PbCo$_4$Fe$_8$Ge$_3$ [P$\bar{4}$3m, No. 215] by HISS => theoretical energy band gap 0.0 eV
HfLaSbO$_6$ [P312, No. 149], (11$\bar{2}$0) biaxial strain, ε = +0.5% by MS1 => strong-absorption onset (α = 10 μm⁻¹) 4.727 eV, optical reflectance for 589 nm light 11.39 %, refractive index n (λ = 589 nm) 2.019, extinction coefficient at 589 nm 0.000, refractive index n (λ = 193 nm) 2.428, extinction coefficient at 193 nm 0.451
cubic spinel germanium(IV) nitride by DFT (r2SCAN) (remark: doubtful) => directional harmonic mean hole mass ⟨1/m$_h$*⟩⁻¹ 0.918 m₀
Zn$_2$SbNi$_3$O$_8$ [R$\bar{3}$m, No. 166] by DFT (r2SCAN) (remark: not the ground state) => bulk elastic modulus 178 GPa
AlNi$_2$V [P4/mmm, No. 123] by DFT (PBEsol) => average volume per atom 12 Å³ per atom
Mg$_4$Ca$_3$Sr [P4/mmm, No. 123] by vdW-DF-cx (remark: without LO-TO splitting) => highest-frequency Γ mode without LO–TO splitting 200 cm⁻¹
Ni2CuSn [Fm-3m], +4.5% shear strain between [110] and [001] by DFT (r2SCAN) => average nearest-neighbour interatomic distance 2.499 angstrom, minimum distance from Ni to its nearest neighbors 2.491 angstrom, maximum first-shell bond length around nickel 2.637 angstrom
Sc$_4$Ba$_3$O$_9$ [R$\bar{3}$, No. 148], (0001) biaxial strain, ε = -1% by rigid-ion Morse (force field) => average volume per atom 14 Å³ per atom